HSE06 gives interstitial Al (Alᵢ) in elemental silicon (Si) (charge +2, spin 1/2, about Td symmetry, nucleus: Si with 4 Si at 2.35 to 2.36 Å, 4.73 Å from the atom with the most spin, mean of 4 alike) (remark: the isotropic part lacks core polarization) a ²⁹Si A-tensor principal component of least magnitude of -10.2 MHz, a median-magnitude eigenvalue of A(²⁹Si) of -10.2 MHz and a ²⁹Si A-tensor eigenvalue of greatest magnitude of -10.9 MHz.